Calculations on Li3AlH6 (lithium hexahydroaluminate) [No. 14] with r²SCAN yield a density of states effective mass for electrons of 0.83 m_e, an effective density of states at the conduction band edge at room temperature of 1.9e+19 cm⁻³, an energy difference between the first and second conduction bands of 0.26 eV, an effective mass (holes) of 2.2 m_e, a mh* (DOS) of 4.8 m_e and a 300 K effective density of valence-band states NV of 2.7e+20 cm⁻³. With r2SCAN+rVV10, we obtain for SnY5Te4 [No. 87] an absorptive part of the interband relative permittivity at 0.5 eV of 11, an absorptive part of the interband relative permittivity at 0.75 eV of 3.3, an absorptive part of the interband relative permittivity at 1 eV of 1.8, an absorptive part of the interband relative permittivity at 1.25 eV of 1.6, an absorptive part of the interband relative permittivity at 1.5 eV of 2.6 and an absorptive part of the interband relative permittivity at 2 eV of 7.3. With r²SCAN, we obtain for HfZrTa2Si2 [I4mm] a colour parameter L* of 78, a CIE a* of -2, a CIE 1976 b* coordinate of 3 and a C* (CIELAB color) of 4. Calculations on Be2MgN2 [No. 164] with r²SCAN yield an EFG Vzz (Mg) of -0.62 ×10²¹ V/m², an EFG asymmetry parameter η at the Mg site of 0.00, a magnitude of the Mg quadrupole coupling constant of 3.00 MHz, a max. NQR freq. (Mg) of 0.901 MHz, an EFG Vzz (Be) of 0.135 ×10²¹ V/m² and an EFG asymmetry parameter η at the Be site of 0.00. Calculations on MoW4Ta [No. 11] with r²SCAN yield a bare Drude plasma energy of 6.60 eV, a minimum Drude plasma frequency over polarization directions of 6.34 eV, an energy of the lowest-lying plasmon of 15.54 eV, a −ε′/ε″ (633 nm) of 0.11, a percentage of solar radiation absorbed by an opaque slab of 37 % and a visible transmittance T_vis at a film thickness of 10 nm of 20 %. Calculations on NiTiTeO6 [P-31c] with r2SCAN+U shifted to the HSE06 gap yield an energy at which direct absorption first reaches 1 per micrometre of 4.22 eV, a theoretical absorption onset energy minus bandgap of 0.34 eV, an energy at which direct absorption first reaches 10 per micrometre of 4.44 eV, an optical absorption coefficient for vertical transitions at a wavelength of 589 nm of 0.00 per μm and an ideal solar cell efficiency for a 0.5 μm thick absorber with direct absorption only of 0.0 %. With r²SCAN, we obtain for Sc3GeN [Pm-3m] a real part ε1 of the complex permittivity for 633 nm light of -1.0 and an imaginary relative permittivity (2nk) at 633 nm of 7.2. Calculations on ReTiCa2O6 [No. 11] with r2SCAN+U yield an energy above the convex hull of 17 meV per atom, a D_calc of 5.95 g/cm3 and an E_form (SOC) of -2.928 eV atom⁻¹. With r²SCAN, we obtain for In3ZnTi6 [No. 11] a mean atoms-in-molecules (AIM) basin volume for Ti of 14.5 Å³, a mean atoms-in-molecules (AIM) basin volume for Zn of 19.2 Å³ and a mean atoms-in-molecules (AIM) basin volume for In of 25.3 Å³. Calculations on Ga2Ni2Y [No. 139] with r²SCAN yield a ρλ product along the least favorable axis of 16.4 ×10⁻¹⁶ Ω m². Calculations on PuLa6O12 [No. 148] with r2SCAN+U yield a magnetic moment of 0.11 μ_B/atom. With r²SCAN, we obtain for Pd5Pt2Au5 [C2/m] a volume-normalized absorption cross section of a small nanosphere in water (400–700 nm) of 19 μm²/μm³ and a volume-normalized absorption cross section of a small nanosphere in water (700–1350 nm) of 4.0 μm²/μm³. With r²SCAN, we obtain for AlBiSr3O6 [No. 14] a bismuth 6s occupation number per atom of 1.6, an occupied Bi 6s band center relative to the valence band maximum of -9.42 eV, a bismuth 6p occupation number per atom of 1.6, an occupied Bi 6p band center relative to the valence band maximum of -4.18 eV, an aluminum 3p occupation number per atom of 0.7 and an occupied Al 3p band center relative to the valence band maximum of -4.18 eV. With r²SCAN, we obtain for Co2Sc3Si7 [No. 65] a bare Drude plasma energy of 4.07 eV, a minimum Drude plasma frequency over polarization directions of 2.79 eV, an energy of the lowest-lying plasmon of 18.11 eV, a percentage of solar radiation absorbed by an opaque slab of 42 %, a visible transmittance T_vis at a film thickness of 10 nm of 21 % and a spectral extent of optical hyperbolicity of 0.00 eV. With r²SCAN, we obtain for AlMoFe2 [No. 225] a bulk modulus K of 158 GPa. Calculations on V2AmNa3O8 [No. 14] with r²SCAN yield an oxygen 2p occupation number per atom of 4.9 and an occupied O 2p band center relative to the valence band maximum of -3.87 eV.